First-principles data

r2SCAN + spin-orbit coupling predicts that n-type conduction in beta-Ag₂Te (P2₁/c, No. 14) (remark: The undoped crystal's own electrons and holes change the coefficient by 10 μV/K or more up to 10¹⁹ per cm³ at 300 K, up to 10¹⁹ at 600 K and up to 10²⁰ at 900 K, and the second set's often at heavier doping and lower temperature too. Those values, of which some even have their sign reversed, hang on the overlap, and on giving electrons and holes the same relaxation time. r2SCAN can close a real gap. HSE06 gives these bands a gap of 0.03 eV) has a Seebeck coefficient at 900 K (doping 1e+18 per cm³) of -2 μV/K, a Seebeck coefficient at 900 K (doping 1e+19 per cm³) of -12 μV/K and a Seebeck coefficient at 900 K (doping 1e+20 per cm³) of -63 μV/K.

HSE06 + spin-orbit coupling predicts that positive charge carriers (holes) in Ruddlesden-Popper CdRb₂Cl₄ has a Seebeck coefficient at 900 K (doping 1e+18 per cm³) of 797 μV/K, a Seebeck coefficient at 900 K (doping 1e+19 per cm³) of 598 μV/K, a Seebeck coefficient at 900 K (doping 1e+20 per cm³) of 401 μV/K and a Seebeck coefficient at 900 K (doping 1e+21 per cm³) of 205 μV/K.